{"compound": "Mg0.25Zn0.75O/ZnO on ZnO(10−10)", "method": "HSE06+SOC", "remark": "this method failed a lab check: barrier for holes", "hole barrier from the first layer into the second [eV]": -0.232}
{"compound": "Hg0.0625Cd0.9375S–InP heterointerface, pseudomorphic on GaP0.375Sb0.625(110)", "method": "HSE06+SOC", "hole barrier from the first layer into the second [eV]": -0.856, "calculated first layer's gap [eV]": 1.975, "calculated second layer's gap [eV]": 1.404}
{"compound": "BiScO3/Ba0.5Pb0.5TiO3 on Ba0.5Pb0.5TiO3(001)", "method": "a dielectric-dependent hybrid+SOC", "hole barrier from the first layer into the second [eV]": 0.075, "calculated first layer's gap [eV]": 3.568, "calculated second layer's gap [eV]": 2.553}
{"compound": "PbZrO3–Ba0.5Sr0.5Zr0.75Sn0.25O3 heterointerface, pseudomorphic on BaSnO3(001)", "method": "a dielectric-dependent hybrid+SOC", "hole barrier from the first layer into the second [eV]": 1.226, "calculated first layer's gap [eV]": 3.521, "calculated second layer's gap [eV]": 5.966}
{"compound": "La0.5Y0.5Al0.25Sc0.75O3–BiScO3 heterointerface, pseudomorphic on La0.5Y0.5Al0.25Sc0.75O3(001)", "method": "a dielectric-dependent hybrid+SOC", "hole barrier from the first layer into the second [eV]": -0.997, "calculated first layer's gap [eV]": 6.431, "calculated second layer's gap [eV]": 3.611}
{"compound": "BiAlO3–YAl0.75Ga0.25O3 heterointerface, pseudomorphic on BiAlO3(001)", "method": "a dielectric-dependent hybrid+SOC", "hole barrier from the first layer into the second [eV]": 1.456, "calculated first layer's gap [eV]": 2.973, "calculated second layer's gap [eV]": 7.902}
{"compound": "SrHf0.5Sn0.5O3–LaLuO3 heterointerface, pseudomorphic on LaLuO3(001)", "method": "a dielectric-dependent hybrid+SOC", "hole barrier from the first layer into the second [eV]": -0.833, "calculated first layer's gap [eV]": 6.242, "calculated second layer's gap [eV]": 6.562}
{"compound": "PbTiO3–La0.5Y0.5Al0.75Ga0.25O3 heterointerface, pseudomorphic on NdGaO3(001)", "method": "a dielectric-dependent hybrid+SOC", "hole barrier from the first layer into the second [eV]": 1.404, "calculated first layer's gap [eV]": 2.313, "calculated second layer's gap [eV]": 6.801}
{"compound": "YScO3/AgTaO3 on SrTiO3(001)", "method": "a dielectric-dependent hybrid+SOC", "hole barrier from the first layer into the second [eV]": -0.691, "calculated first layer's gap [eV]": 6.835, "calculated second layer's gap [eV]": 3.285}
{"compound": "β-Al0.5In0.25Ga1.25O3–β-Al1.25Ga0.75O3 heterointerface, pseudomorphic on β-Al0.25Ga1.75O3(001)", "method": "a dielectric-dependent hybrid+SOC", "remark": "this method failed a lab check: barrier for holes", "hole barrier from the first layer into the second [eV]": 0.288}
{"compound": "CdSe–Al0.3125Ga0.6875Sb heterointerface, pseudomorphic on GaSb(110)", "method": "HSE06+SOC", "hole barrier from the first layer into the second [eV]": -1.407, "calculated first layer's gap [eV]": 1.389, "calculated second layer's gap [eV]": 0.983}
{"compound": "BaZr0.75Ge0.25O3/SrZr0.5Sn0.5O3 on SrZr0.5Sn0.5O3(001)", "method": "a dielectric-dependent hybrid+SOC", "hole barrier from the first layer into the second [eV]": 0.370, "calculated first layer's gap [eV]": 5.492, "calculated second layer's gap [eV]": 6.703}